Computed values

Q: What does PBE+D3(BJ) give for hexagonal CaZn₂ [P6/mmm, no. 191] (+1% biaxial strain parallel to (0001))?
A: The density of states within about 0.2 eV of the Fermi energy is 0.666 states/eV per atom and the average band velocity magnitude at E_F is 5.889 10⁵ m/s.

Q: What does r²SCAN+D3(BJ) give for tetragonal CuSnO₂ [P4mm, no. 99] (uniaxial [100] strain of -3%, laterally clamped)?
A: The density of states within about 0.2 eV of the Fermi energy is 0.338 states/eV per atom and the average band velocity magnitude at E_F is 4.080 10⁵ m/s.